DFT results

formula; symmetry; system; functional; remark; result
PdAg2GaF6; #2; (110) face, 9.7 Å film; DFT-r2SCAN; doubtful: the cells may differ in a second way, such as a distortion that only some of them made, so their differences needn't come from the stated change; average DOS within approximately ±0.2 eV of the Fermi level 0.350 states/eV per atom
NbPd2; #139; (110) face, 7.1 Å film; SCAN+rVV10; doubtful: it includes the strain energy of another functional's geometry; surface energy σ 2.10 J/m²
SrCu3; #166; Ag incorporated on the Cu sublattice (site 1 of 2), 8.33% Ag; DFT-r2SCAN; -; "a 4.230 Å; c 15.73 Å; ⟨d⟩ from the doped site to its 6 NNs 2.550 Å; atomic volume change ΔΩ/Ω_0 2.498 %"
Pb3Se2Te; #164; -; SevenNet-0 (machine-learned potential); -; enthalpy of formation -0.53 eV atom⁻¹